With r2SCAN, we obtain for a (11-20) slab of Ag17Ca2 (space group R-3m, #166) a surface formation energy of 0.87 J/m².